DFT results

Crystal  Space group  Theory  Result
Ta₃NbSe₈  #166  r2SCAN+D3(BJ)  lowest optical phonon frequency at Γ (imaginary shown as negative) 82.80 cm^-1
La₂NbAsO₈  #119  HISS  calculated energy band gap 6.98 eV